DFT results

one Pb atom on free-standing monolayer h-BN with a 21.8° tilt boundary of pentagons and heptagons, with B-B bonds by RPBE on r²SCAN+rVV10 geometries (remark: not checked against measurements; assumes that the spin changes freely) => penetration barrier from above, relative to the landing site 6.73 eV, out-of-plane diffusion barrier across the sheet from the bottom side, from the landing site 6.61 eV
fcc Ir(111)/TiN(111)/fcc Ir(111) junction with 7 atomic layers of Ti-terminated rock-salt TiN, stacking sequence from the bottom, 16:13:16 surface-cell match, coherency strain at most 0.5%, relative azimuthal rotation of close-packed rows between neighbours 14° then 14°, twin relationship between the leads by r²SCAN (remark: an idealized interface) => interlayer separation, TiN to upper iridium 2.21 angstrom, minimum N-Ir distance at the interface between the TiN and the upper Ir 3.37 angstrom, minimum Ti-Ir distance at the interface between the TiN and the upper Ir 2.40 angstrom
amorphous In-Ga-Zn oxide (In:Ga:Zn = 2:3:1), In atom (bonded to 6 O; 3.02 Å from the defect) at interstitial H (charge -1; as H on metal; nearest metals Ga at 1.6 Å, Zn at 1.7 Å, Ga at 2.5 Å, Ga at 3.0 Å and In at 3.0 Å) by r²SCAN (remark: not checked against measurements; a learned potential made the glass; usually not the lowest form at this charge; includes a lasting rearrangement of the glass; without the cell's charged background, about 0.2 eV higher per unit of positive charge; with the core hole its sign may differ) => ΔE_B(In 1s, initial state) with respect to the pristine-film In average -0.10 eV, initial-state In 1s core-level binding energy shift relative to the same atom in the defect-free structure -0.06 eV
gas-phase reaction Co(iPr-amd)2 + NH3 → Co(NH2)(iPr-amd) + HiPr-amd, iPr-amd: N,N'-diisopropylacetamidinato by transition-state theory on r²SCAN-D4//PBE0-D3(BJ) (remark: not checked against measurements; the saddle lies below the separated products; the reactants first form a complex; the barrier from the reactants' complex may be much higher) => log10(k′/s⁻¹), with k′ the pseudo-first-order rate constant at 100 Pa co-reactant and 200 °C -0.2, log10(k′/s⁻¹), with k′ the pseudo-first-order rate constant at 100 Pa co-reactant and 300 °C 1.6, log10(k′/s⁻¹), with k′ the pseudo-first-order rate constant at 100 Pa co-reactant and 400 °C 2.9
single O₂ molecule in an interstitial position in amorphous 1:5 In-Zn oxide, charge 0, as a triplet O2 molecule, with O bonded to Zn at 2.35 Å, Zn at 2.46 Å, and O bonded to Zn at 2.43 Å by r²SCAN (remark: a learned potential made the glass) => oxygen–oxygen bond length 1.237 angstrom, highest harmonic wavenumber of the defect with the host atoms frozen 1349 cm^-1, average net Bader charge on that O -0.14 e
gaseous TeHEt⁻, doublet, in loosely held pieces, anion of: ethylhydridotellurium by ωB97X-D3(BJ) => Te partial atomic charge (Hirshfeld) -0.81 e, Hirshfeld ρ_s(Te) 0.00
Ag diffusion along the Σ9 (221)[1-10] symmetric tilt grain boundary in fcc Cu by r²SCAN (remark: this method missed its lab check) => segregation energy referenced to the solute's lowest-energy site in bulk Cu (negative values favor segregation) -0.24 eV
zircon-type hafnium silicate, Hᵢ, charge -1, C2h symmetry, local vibrational mode: the highest of 2 by r²SCAN (remark: rough, as the stretch pulls hard on its neighbours) => harmonic wavenumber ν̃ 2201 cm^-1, harmonic wavenumber with deuterium substituted for the hydrogen atom of the defect 1579 cm^-1
an extra Cu atom in phosphosilicate glass with one P to eight Si, charge +1, Fermi level at mid-gap, mean over cells' lowest sites by r²SCAN (remark: not checked against measurements; the glass is a bond-switching model) => E_sol vs. bulk Cu 1.54 eV, solution energy relative to a free Cu atom -2.36 eV
Sr5Sn3 (I4/mcm), r2SCAN structure by PBEsol (remark: the structure isn't fully relaxed) => resistivity–mean free path product for transport along a, constant-λ approximation 126 ×10⁻¹⁶ Ω m², product of bulk resistivity and electron mean free path for current along c, with constant mean free path 229 ×10⁻¹⁶ Ω m², ρλ product (constant mean free path, from the direction-averaged conductivity) 149 ×10⁻¹⁶ Ω m²
InGaZnO₄ (amorphous, initially clean) + 12.0 H(ads) per nm², reaction H(g) → H(surface), surface unit cell of 1.16 nm² by r²SCAN+rVV10 (remark: not checked against measurements; a rebuilt layer, which a real surface needn't reach; one patch of a glass that a learned potential made) => avg. reaction energy, zero to current coverage -2.72 eV
monoclinic ZrO2 (P21/c), F on O's site next to a vacancy of O, charge -1, on the O site with 4 Zr at 2.15 to 2.27 Å and the O site with 3 Zr at 2.05 to 2.16 Å by r²SCAN => atoms-in-molecules (AIM) charge of one zirconium atom 1.3 Å from the defect's center 1.77 e, atoms-in-molecules (AIM) charge of one oxygen atom 2.0 Å from the defect's center -1.37 e, atoms-in-molecules (AIM) charge of one oxygen atom 2.1 Å from the defect's center -1.32 e, atoms-in-molecules (AIM) charge of one zirconium atom 2.4 Å from the defect's center 2.18 e, atoms-in-molecules (AIM) charge of one zirconium atom 2.6 Å from the defect's center 2.27 e, atoms-in-molecules (AIM) charge of one oxygen atom 2.9 Å from the defect's center -1.38 e
P42/nmc tetragonal HfO₂, La on 6.25% of cation sites, compensating O vacancies on 1.56% of O sites, epitaxially strained to the (111) plane of the polar phase at +1% biaxial strain, in its own lowest-energy orientation, single Hf₃₀La₂O₆₃ SQS by LDA (remark: the same calculation in r2SCAN+rVV10 missed its lab check; the tetragonal cell is distorted, and is tetragonal only on average) => one third of the trace of the static dielectric tensor at fixed strain 31.3, static ε_zz at fixed strain, z along the film normal and the fourfold axis at about 55° to z 27.3, smallest principal value of ε_r^S (static) 24.0, median principal value of the static relative permittivity tensor, constant strain 30.7, ε_max^S (static, largest principal value) 39.2
appearance of Cl⁺ from gaseous ZnCl(NSi₂H₆) under electron impact (co-products: Zn(NSi₂H₆) + 2 e⁻) by ωB97M-V//ωB97X-D3(BJ) (remark: not checked against measurements) => thermochemical threshold at 0 K 17.52 eV
amorphous Al₂O₃ film surface with an areal OH density of 7.2/nm², reaction O-H* + MoF6 → O-MoF5* + HF at a full inhibitor layer of bis(dimethylamino)dimethylsilane (bound by SiMe2(NMe2)2 + H* → SiC4H12N* + C2H7N; 1.8 per nm²), less one molecule per cell,, 1.11 nm² supercell, gas pressure 10 Pa by transition-state theory on optB88-vdW//r²SCAN+rVV10 (remark: not checked against measurements; one patch of a glass that a learned potential made; the slab has a lower form; with estimated vibrations) => Arrhenius activation energy of the reaction from the adsorbed state at 400 °C 0.49 eV, log10(k/s⁻¹) from the adsorbed state at 400 °C 9.5, log10 of the reverse rate constant in s⁻¹ at 400 °C 5.1, log10 of the reaction probability at 400 °C -0.7
rutile TiO2 with 1 Ga for Ti and 1 Ta for Ti in 16 formula units, lowest arrangement found, stress-free, space group Fmmm, the ideal rutile cell's axes a ≤ b by PBEsol on r²SCAN+rVV10 geometries (remark: not checked against measurements) => mean Ga Born charge Z* parallel to a 3.85 e, site-averaged b-axis Born effective charge of gallium 3.85 e, ⟨Z*_cc⟩ of Ga 4.17 e, mean O Born charge Z* parallel to a -3.04 e, site-averaged b-axis Born effective charge of oxygen -3.04 e, ⟨Z*_cc⟩ of O -3.68 e
amorphous Si₃N₄ with 4.3 × 10¹⁴ F/cm² and 4.3 × 10¹⁴ NH/cm², etch step (*N)SiF3 + COF2(g) → *N(COF) + SiF4(g) (COF2 breaking the last Si-N back bond; once the site has reacted with 2 HF), Si center with bond distances of 1.57, 1.58 and 1.58 Å to F and 1.67 Å to N before reaction, 1.67 Å bond cleaved, 1.16 nm² simulation cell by HSE06-D3(BJ)//r²SCAN+rVV10 (remark: one patch of a glass that a learned potential made; one site of one small amorphous model; the surface is metastable, as it has a lower form) => calculated energy gap E_g of the thin slab with its surface states prior to the reaction 5.08 eV, energy of the highest occupied state of the initial slab, referenced to vacuum -6.86 eV, pre-reaction lowest unoccupied energy level of the slab with respect to vacuum -1.79 eV, calculated band gap of the thin slab at the transition state, including surface states 5.04 eV
oxygen vacancy (V_O) in the vicinity of the Al₂O₃/Si(001) interface, 4.3 Å inside amorphous Al₂O₃ from interface 1 between Al₂O₃ and the upper (001) surface of Si, 3-fold Al-coordinated site by TASK (remark: one site in one model; a metastable level in HSE06; includes a wider rearrangement of the stack; an unsure charge correction; the same calculation in HSE06 missed its lab check) => +1/0 CTL with respect to the VBM of Si 0.81 eV
extra Li atom in amorphous SiOₓ with x = 1.75, defect charge +1, ensemble average over cells by r²SCAN (remark: not checked against measurements; the glass is a bond-switching model) => barrier to diffuse 10 Å from its lowest-energy site 0.72 eV
Zn and Mo co-doped wurtzite AlN (12.5% and 4.17% of cation sites, respectively), stress-free, Al₄₀Zn₆Mo₂N₄₈ SQS supercell, one configuration, monodomain by r²SCAN (remark: not checked against measurements) => elastic constant C11 361 GPa, elastic constant C12 134 GPa, elastic constant C13 106 GPa, elastic constant C33 324 GPa, elastic constant C44 104 GPa
B-substituted ZnO (P63mc, Zn-site dopant fraction 2.78%, dopant concentration 1.2×10²¹ cm⁻³), neutral dopants arranged periodically, fixed undoped r2SCAN cell, without spin-orbit interaction by HSE06 on r²SCAN geometries (remark: not checked against measurements) => host-core-aligned shift of the valence band maximum (VBM) with doping -0.038 eV, Bloch spectral weight of the VB edge 85 %, boron character of the valence band edge 0.0 %, ΔE_C on doping (host-core aligned) -0.206 eV, remaining spectral weight at the bottom of the conduction band 97 %, B character at the bottom of the conduction band 0.8 %
amorphous In-Ga-Zn-O (In:Ga:Zn = 2:1:2), O atom (bonded to 2 In, 1 Ga and 1 Zn; 3.45 Å from the defect) at interstitial H (charge +1; as a hydroxyl; nearest metals Ga at 2.3 Å, Ga at 2.3 Å, Zn at 2.7 Å, In at 2.8 Å and Zn at 3.0 Å) by r²SCAN (remark: such values missed their lab check; a learned potential made the glass) => C_Q (e²qQ/h) of ¹⁷O 3.32 MHz, asymmetry parameter of the nuclear quadrupole interaction 0.88
O vacancy binding two H atoms in amorphous In-Ga-Zn-O (In:Ga:Zn = 4:1:1), E_F at the conduction band edge, referenced to half the total energies of O₂ and H₂ by HISS (remark: a learned potential made the glass; not checked against measurements) => site-to-site variation (standard deviation) of ΔH_f for the defect with charge +2 0.39 eV, site-to-site variation (standard deviation) of ΔH_f for the defect with charge 0 0.44 eV
Cu₂O(100) with 5.6×10¹⁴ cm⁻² bridging OH (copper native oxide model), (2,4-dimethylpentadienyl)(ethylcyclopentadienyl)ruthenium adsorbed, 1.43 nm² surface unit cell by transition-state theory on rev-vdW-DF2//r²SCAN+rVV10 (remark: not checked against measurements; crowded by its periodic images) => Arrhenius parameter E_a of molecular desorption at 250 °C 0.80 eV, log10 of the first-order rate constant for molecular desorption in s⁻¹ at 150 °C 8.3, log10 of the first-order rate constant for molecular desorption in s⁻¹ at 250 °C 10.2, log10 of the first-order rate constant for molecular desorption in s⁻¹ at 350 °C 11.4, log10 of the first-order rate constant for molecular desorption in s⁻¹ at 450 °C 12.2
electron-attachment-induced fragmentation of vapor-phase CClI₃ into CI₃⁻ and neutral Cl by r²SCAN-D4//ωB97X-D3(BJ) (remark: not checked against measurements) => thermochemical threshold at 0 K 0.19 eV
gaseous SiH(OMe)2, name: hydridodimethoxosilicon by binary-encounter-Bethe (BEB) theory on Hartree-Fock orbitals with an ωB97M-V threshold (remark: not checked against measurements) => total cross section for ionization by electron impact at 50 eV 10.6 Å², total cross section for ionization by electron impact at 70 eV 11.5 Å², total cross section for ionization by electron impact at 100 eV 11.4 Å², total cross section for ionization by electron impact at 200 eV 9.30 Å², total cross section for ionization by electron impact at 500 eV 5.56 Å², total cross section for ionization by electron impact at 1000 eV 3.40 Å²
zinc-blende Ge₀.₅Si₀.₅, N_Ge, ordered model, charge state 0, 1 unpaired spin, off-center N after relaxation by r²SCAN + T-matrix and Boltzmann transport (remark: this method missed its lab check; leaves out scattering by the defect's spin or reorientation; the real, disordered material conducts heat much less well) => 300 K lattice thermal conductivity at a defect density of 1E17 cm-3 127 W m-1 K-1, k_L (300 K, defect conc. 1e18 cm⁻³) 124 W m-1 K-1, κ_ph (T = 300 K, n_def = 1 × 10¹⁹ cm⁻³) 101 W m-1 K-1, κ_L at 300 K with 1 × 10²⁰ defects/cm³ 46.7 W m-1 K-1, phononic thermal conductivity at 300 K with 1 × 10²¹ defects per cubic centimetre 15.7 W m-1 K-1
rutile-based superlattice of TiO₂ and SiO₂ layered parallel to the (100) plane, alternating 7 and 1 cation layers, stress-free, space group P2/m by DD-PBE0 on r²SCAN+rVV10 geometries (remark: not checked against measurements) => calculated electronic band gap 2.94 eV
α-germanium telluride, Clᵢ by r²SCAN+rVV10 with HSE06 band edges (remark: a lower state may be missing; this method missed its lab check) => most positive stable charge state 0.00 e
polar orthorhombic (Pca21) Hf0.5Zr0.5O2 with Be on 6.25% of the cation sites and compensating vacancies on 3.12% of the O sites, stress-free, one quasi-random Hf15Zr15Be2O62 cell, single domain, axis 1 the long one and 3 along the polarization as counted from fluorite by r²SCAN (remark: not checked against measurements) => piezoelectric modulus e33 -0.58 C/m², piezoelectric modulus e31 -1.16 C/m², piezoelectric modulus e32 -1.00 C/m², piezoelectric modulus e15 -0.05 C/m², piezoelectric modulus e24 0.73 C/m²
(001) face of bare monoclinic WO₃, ordered monolayer of the thiol C2H6S (R-SH → RS* + H*, R = ethyl, H* on a surface anion) by BEEF-vdW on rev-vdW-DF2 geometries (remark: not checked against measurements; a small difference, which magnifies errors; at one density or more, protons moved, so the layer isn't quite the equation's product) => grafting energy per additional molecule between grafting densities of 1.84 and 3.69 nm⁻² (negative = favourable) -0.7 eV
gaseous HfCpBr3⁺, doublet, cation of: tribromo(cyclopentadienyl)hafnium by ωB97X-D3(BJ) => zero-point energy 2.348 eV